Q: What does r2SCAN with semicore states give for an O atom (bonded to 2 In and 2 Ga at 1.89 to 2.36 Å) in a-InGaZnO (In:Ga:Zn = 2:2:1) (sample 2, generated by quenching, no defect introduced) (remark: such values missed their lab check; a learned potential made the glass; the sign means little, as η is near 1)?
A: The quadrupole coupling C_Q of ¹⁷O is 2.96 MHz.

Task: estimate the r2SCAN with semicore states result for an O atom (bonded to 2 In, 1 Ga and 1 Zn at 1.84 to 2.29 Å) in amorphous InGaZnO4 (defect-free, quenched sample 3) (remark: such values missed their lab check; a learned potential made the glass).
Answer: quadrupole coupling C_Q of ¹⁷O -1.59 MHz

Task: estimate the LAK on r2SCAN geometries result for an O atom (bonded to 1 In and 2 Ga; 2.97 Å from the defect) at interstitial H (charge +1; as a hydroxyl; nearest metals Ga at 2.4 Å, Ga at 2.7 Å, In at 2.8 Å, Ga at 3.1 Å and Ga at 3.4 Å) in a-InGaZnO (In:Ga:Zn = 3:2:1) (remark: such values missed their lab check; a learned potential made the glass).
Answer: quadrupole coupling C_Q of ¹⁷O 5.58 MHz

Task: estimate the LAK on r2SCAN geometries result for an O atom (bonded to 2 In and 2 Ga; 3.59 Å from the defect) at an O vacancy (charge +2; the missing O was bonded to 2 In and 2 Zn; nearest metals Zn at 2.2 Å, In at 2.4 Å, In at 2.5 Å, Zn at 2.7 Å and Ga at 3.4 Å) in a-InGaZnO (In:Ga:Zn = 3:1:1) (remark: such values missed their lab check; a learned potential made the glass).
Answer: quadrupole coupling C_Q of ¹⁷O 4.69 MHz

Task: estimate the LAK on r2SCAN geometries result for an O atom (bonded to 3 In; 3.12 Å from the defect) at interstitial H (charge -1; as a hydroxyl; nearest metals Zn at 2.5 Å, In at 2.6 Å, In at 2.8 Å, In at 2.9 Å and In at 2.9 Å) in amorphous In-Zn-O with In:Zn = 5:1 (remark: such values missed their lab check; a learned potential made the glass; it may ionize in a larger cell; metals trap two of the electrons, and in HSE06 such forms are almost never as stable as charge +1; includes a lasting rearrangement of the glass).
Answer: quadrupole coupling C_Q of ¹⁷O 4.22 MHz

Q: What does DFT (r2SCAN) give for an O atom (bonded to 2 In and 1 Ga; 3.02 Å from the defect) at interstitial H (charge -1; as a hydroxyl; nearest metals Zn at 2.5 Å, Zn at 2.6 Å, Ga at 2.9 Å, In at 3.4 Å and Ga at 3.5 Å) in a-InGaZnO (In:Ga:Zn = 1:1:2) (remark: such values missed their lab check; a learned potential made the glass; metals trap two of the electrons, and in HSE06 such forms are almost never as stable as charge +1)?
A: The quadrupole coupling C_Q of ¹⁷O is 5.77 MHz and the field-gradient asymmetry η is 0.11.

Q: What does DFT (r2SCAN) give for an O atom (bonded to 1 In and 2 Zn; to 1 In and 3 Zn without the defect; 2.92 Å from the defect) at an O vacancy holding two H (charge +2; as one H on metal and a hydroxyl; the missing O was bonded to 1 In and 3 Zn; nearest metals Zn at 1.9 Å, Zn at 2.2 Å, In at 2.3 Å, Zn at 2.8 Å and Zn at 3.1 Å) in amorphous In-Zn-O with In:Zn = 1:5 (remark: such values missed their lab check; a learned potential made the glass)?
A: The quadrupole coupling C_Q of ¹⁷O is 3.83 MHz and the field-gradient asymmetry η is 0.43.

Q: What does HSE06 on r2SCAN geometries give for an O atom (bonded to 1 In and 2 Ga; 3.91 Å from the defect) at an O vacancy holding two H (charge +2; as one H on metal and a hydroxyl; the missing O was bonded to 1 Ga and 3 Zn; nearest metals Zn at 1.8 Å, Zn at 1.9 Å, Zn at 2.1 Å, Ga at 2.4 Å and In at 3.4 Å) in a-InGaZnO (In:Ga:Zn = 1:2:1) (remark: such values missed their lab check; a learned potential made the glass)?
A: The quadrupole coupling C_Q of ¹⁷O is 4.63 MHz.

Task: estimate the DFT (r2SCAN) result for an O atom (bonded to 3 In and 1 Ga; 3.20 Å from the defect) at an O vacancy holding one H (charge +1; as H on metal; the missing O was bonded to 1 In and 2 Ga; nearest metals Ga at 2.1 Å, Ga at 2.5 Å, In at 3.1 Å, Ga at 3.2 Å and Ga at 3.6 Å) in amorphous In-Ga oxide (In:Ga = 2:1) (remark: such values missed their lab check; a learned potential made the glass).
Answer: quadrupole coupling C_Q of ¹⁷O -3.00 MHz and field-gradient asymmetry η 0.51

Task: estimate the DFT (r2SCAN) result for an O atom (bonded to 4 In; 3.67 Å from the defect) at an O vacancy holding two H (charge 0; as two H on metals; the missing O was bonded to 4 In; nearest metals In at 2.1 Å, In at 2.2 Å, In at 2.3 Å, In at 2.3 Å and In at 3.4 Å) in a-InGaZnO (In:Ga:Zn = 10:1:1) (remark: such values missed their lab check; a learned potential made the glass).
Answer: quadrupole coupling C_Q of ¹⁷O 2.59 MHz and field-gradient asymmetry η 0.48

Task: estimate the LAK on r2SCAN geometries result for an O atom (bonded to 3 Zn; 2.57 Å from the defect) at interstitial H (charge -1; as a hydroxyl; nearest metals Zn at 2.4 Å, Zn at 2.4 Å, In at 2.6 Å, Zn at 2.7 Å and Zn at 2.7 Å) in a-InGaZnO (In:Ga:Zn = 1:3:6) (remark: such values missed their lab check; a learned potential made the glass; metals trap two of the electrons, and in HSE06 such forms are almost never as stable as charge +1).
Answer: quadrupole coupling C_Q of ¹⁷O 3.64 MHz

Task: estimate the DFT (r2SCAN) result for an O atom (bonded to 3 In; 3.06 Å from the defect) at an O vacancy (charge 0; the missing O was bonded to 3 In and 1 Ga; nearest metals Ga at 1.6 Å, In at 1.9 Å, In at 2.4 Å, In at 2.4 Å and Ga at 3.5 Å) in a-InGaZnO (In:Ga:Zn = 2:1:2) (remark: such values missed their lab check; a learned potential made the glass).
Answer: quadrupole coupling C_Q of ¹⁷O 5.51 MHz and field-gradient asymmetry η 0.78

Q: What does LAK on r2SCAN geometries give for an O atom (bonded to 3 In and 1 Zn; to 2 In and 1 Zn without the defect; 2.98 Å from the defect) at interstitial H (charge -1; as a hydroxyl; nearest metals In at 2.7 Å, In at 2.7 Å, In at 2.9 Å, In at 3.1 Å and Zn at 3.1 Å) in amorphous In-Zn-O with In:Zn = 1:1 (remark: such values missed their lab check; a learned potential made the glass; it may ionize in a larger cell; metals trap two of the electrons, and in HSE06 such forms are almost never as stable as charge +1; includes a lasting rearrangement of the glass)?
A: The quadrupole coupling C_Q of ¹⁷O is 3.50 MHz.

Q: What does HSE06 on r2SCAN geometries give for an O atom (bonded to 3 In and 1 Ga at 2.14 to 2.25 Å) in amorphous In-Ga-O with In:Ga = 1:1 (sample 3, generated by quenching, no defect introduced) (remark: such values missed their lab check; a learned potential made the glass)?
A: The quadrupole coupling C_Q of ¹⁷O is 2.02 MHz.

Q: What does LAK on r2SCAN geometries give for an O atom (bonded to 3 In; 2.73 Å from the defect) at an O vacancy holding two H (charge 0; as two H on metals; the missing O was bonded to 4 In; nearest metals In at 2.2 Å, In at 2.2 Å, In at 2.2 Å, In at 2.3 Å and In at 3.7 Å) in a-InGaZnO (In:Ga:Zn = 4:1:1) (remark: such values missed their lab check; a learned potential made the glass; includes a lasting rearrangement of the glass)?
A: The quadrupole coupling C_Q of ¹⁷O is 4.66 MHz.

Task: estimate the HSE06 on r2SCAN geometries result for an O atom (bonded to 2 In, 1 Ga and 1 Zn; 2.77 Å from the defect) at an O vacancy holding one H (charge -1; as H on metal; the missing O was bonded to 2 In and 2 Zn; nearest metals In at 1.3 Å, In at 1.7 Å, In at 2.8 Å, Zn at 3.8 Å and Ga at 3.8 Å) in a-InGaZnO (In:Ga:Zn = 3:1:2) (remark: such values missed their lab check; a learned potential made the glass; metals trap two of the electrons, and in HSE06 such forms are almost never as stable as charge +1).
Answer: quadrupole coupling C_Q of ¹⁷O 1.42 MHz

Q: What does HSE06 on r2SCAN geometries give for an O atom (bonded to 3 Ga at 1.84 to 1.93 Å) in amorphous In-Ga-O with In:Ga = 1:5 (sample 2, generated by quenching, no defect introduced) (remark: such values missed their lab check; a learned potential made the glass)?
A: The quadrupole coupling C_Q of ¹⁷O is 6.23 MHz.

Task: estimate the HSE06 on r2SCAN geometries result for an O atom (bonded to 4 In; 3.79 Å from the defect) at an O vacancy holding one H (charge +1; as H on metal; the missing O was bonded to 4 In; nearest metals In at 2.0 Å, In at 2.4 Å, In at 2.5 Å, In at 2.6 Å and In at 3.2 Å) in amorphous In-Ga oxide (In:Ga = 3:1) (remark: such values missed their lab check; a learned potential made the glass).
Answer: quadrupole coupling C_Q of ¹⁷O -2.10 MHz

Task: estimate the HSE06 on r2SCAN geometries result for an O atom (bonded to 1 In and 2 Zn; to 2 In and 2 Zn without the defect; 2.72 Å from the defect) at interstitial H (charge -1; as a hydroxyl; nearest metals Zn at 2.4 Å, Zn at 2.4 Å, In at 2.5 Å, In at 2.6 Å and Zn at 3.4 Å) in amorphous In-Zn-O with In:Zn = 1:3 (remark: such values missed their lab check; a learned potential made the glass; it may ionize in a larger cell; metals trap two of the electrons, and in HSE06 such forms are almost never as stable as charge +1).
Answer: quadrupole coupling C_Q of ¹⁷O -2.67 MHz

Q: What does DFT (r2SCAN) give for an O atom (bonded to 1 In, 1 Ga and 1 Zn at 1.83 to 2.19 Å) in amorphous In-Ga-Zn oxide (In:Ga:Zn = 1:3:2) (defect-free, quenched sample 4) (remark: such values missed their lab check; a learned potential made the glass)?
A: The quadrupole coupling C_Q of ¹⁷O is 4.52 MHz and the field-gradient asymmetry η is 0.21.

Q: What does r2SCAN with semicore states give for an O atom (bonded to 2 In and 2 Zn at 1.98 to 2.29 Å) in a-InGaZnO (In:Ga:Zn = 2:1:1) (sample 5, generated by quenching, no defect introduced) (remark: such values missed their lab check; a learned potential made the glass)?
A: The quadrupole coupling C_Q of ¹⁷O is 0.88 MHz.

Task: estimate the HSE06 on r2SCAN geometries result for an O atom (bonded to 2 In and 2 Zn; 3.43 Å from the defect) at an O vacancy (charge +2; the missing O was bonded to 2 In and 1 Zn; nearest metals Zn at 2.2 Å, In at 2.3 Å, In at 2.7 Å, Zn at 3.2 Å and In at 3.3 Å) in amorphous In-Ga-Zn oxide (In:Ga:Zn = 5:1:3) (remark: such values missed their lab check; a learned potential made the glass; the sign means little, as η is near 1).
Answer: quadrupole coupling C_Q of ¹⁷O -2.15 MHz

Q: What does HSE06 on r2SCAN geometries give for an O atom (bonded to 2 In and 2 Ga; 2.99 Å from the defect) at interstitial H (charge -1; as a hydroxyl; nearest metals In at 2.6 Å, In at 2.7 Å, Ga at 2.9 Å, Ga at 3.0 Å and Ga at 3.2 Å) in amorphous In-Ga-O with In:Ga = 1:2 (remark: such values missed their lab check; a learned potential made the glass; metals trap two of the electrons, and in HSE06 such forms are almost never as stable as charge +1; includes a lasting rearrangement of the glass)?
A: The quadrupole coupling C_Q of ¹⁷O is -1.12 MHz.

Q: What does DFT (r2SCAN) give for an O atom (bonded to 1 In, 1 Ga and 1 Zn; 2.54 Å from the defect) at an O vacancy (charge 0; the missing O was bonded to 1 In, 1 Ga and 2 Zn; nearest metals Ga at 1.7 Å, In at 1.9 Å, Zn at 2.0 Å, Zn at 2.6 Å and Ga at 2.8 Å) in a-InGaZnO (In:Ga:Zn = 2:1:3) (remark: such values missed their lab check; a learned potential made the glass; it may ionize in a larger cell)?
A: The quadrupole coupling C_Q of ¹⁷O is 5.16 MHz and the field-gradient asymmetry η is 0.14.